Formula; Case; Method; Remark; Result
Ge; substitutional oxygen, at the measured lattice, charge -2; r²SCAN; "such values missed their lab check; one k-point can split like atoms by about 0.3 eV"; "initial-state Ge 2p binding-energy shift from the perfect crystal (mean over 2 atoms 2.0 Å from the defect's centre) 0.03 eV; initial-state Ge 2p binding-energy shift from the perfect crystal (one atom 2.4 Å from the defect's centre) -0.95 eV; initial-state Ge 2p binding-energy shift from the perfect crystal (one atom 2.5 Å from the defect's centre) -1.08 eV; initial-state Ge 2p binding-energy shift from the perfect crystal (mean over 2 atoms 3.6 Å from the defect's centre) -0.42 eV; initial-state Ge 2p binding-energy shift from the perfect crystal (mean over 2 atoms 3.7 Å from the defect's centre) -0.39 eV; initial-state Ge 2p binding-energy shift from the perfect crystal (one atom 3.8 Å from the defect's centre, the lower in value of 2 sorts there) -0.51 eV"
zinc blende Si₀.₅Ge₀.₅; substitutional yttrium on the silicon site, an ordered alloy, charge +1; r²SCAN; "such values missed their lab check; one k-point can split like atoms by about 0.3 eV"; "initial-state Ge 2p binding-energy shift from the perfect crystal (mean over 2 atoms 2.7 Å from the defect's centre) 0.23 eV; initial-state Ge 2p binding-energy shift from the perfect crystal (mean over 2 atoms 2.9 Å from the defect's centre) -0.40 eV; initial-state Si 2p binding-energy shift from the perfect crystal (mean over 4 atoms 3.4 Å from the defect's centre) 0.48 eV; initial-state Ge 2p binding-energy shift from the perfect crystal (mean over 2 atoms 3.8 Å from the defect's centre) 0.54 eV; initial-state Si 2p binding-energy shift from the perfect crystal (mean over 2 atoms 4.0 Å from the defect's centre) 0.07 eV; initial-state Si 2p binding-energy shift from the perfect crystal (mean over 2 atoms 4.2 Å from the defect's centre) 0.34 eV"